DFT results

compound, space group, case, method, remark, result
NiSc4O8(001) slab, "Cmmm, orthorhombic", spin-restricted, r²SCAN+U+rVV10, perhaps lowered by a distortion, surface energy 0.81 J/m²
Ti2GaN MAX phase, -, -, r²SCAN, -, mean surface energy of the equilibrium shape 2.008 J/m²; share of the equilibrium shape on its main form of face 45 %; flatness of the equilibrium shape 1; elongation of the equilibrium shape 1.41; sphericity of the equilibrium shape 0.93; formation energy of a 5 nm particle -1.117 eV per atom
Sc3Pd4, R-3, (14-50) surface, RPBE, "on (14−50), C next to Pd, O to Sc, at a higher saddle than the lowest, with the bond at 1.64 Å", transition-state energy for splitting CO2 in RPBE -0.97 eV
La4MgMo2O12, "P-1, triclinic", -, r²SCAN+U, -, density 6.17 g/cm³; energy above competing phases 47 meV/atom
TaZn2, P63/mmc, -, r²SCAN, -, net moment 0.00 μB per atom
SrZn11(210) slab, "I41/amd, tetragonal", -, the study of adsorption in HSE06 (starting from r²SCAN's structures), -, adsorption energy of OH by HSE06 -0.91 eV; adsorption energy of Cl by HSE06 -1.75 eV; adsorption energy of Cl less that of OH by HSE06 -0.842 eV
Lu16HfZr15O56, Cm, -, HSE06, -, calculated band gap 5.81 eV
PbZrO4, "I41/a, tetragonal", -, HSE06 with spin-orbit coupling, -, excess of the least direct gap over the band gap by HSE06 with spin-orbit coupling 0.00 eV; narrowing of HSE06's band gap by spin-orbit coupling -0.02 eV